First-principles data

Task: estimate the TASK on r²SCAN geometries result for V-doped β-Ga$_{2}$O$_{3}$ (C2/m, 8.33% of Ga sites substituted, 3.2×10²¹ cm⁻³) (ordered neutral dopants, site CN = 6 (O neighbors), undoped-host lattice (r2SCAN), w/o SOC) (remark: not checked against measurements).
Answer: mean energy of the majority-spin V d level in the conduction band (above the valence band edge) 5.74 eV, bottom of the majority-spin V d level in the conduction band (above the valence band edge) 5.36 eV, top of the majority-spin V d level in the conduction band (above the valence band edge) 5.98 eV, filling of the majority-spin V d level in the conduction band 0.0 % and share on V of the majority-spin V d level in the conduction band 71 %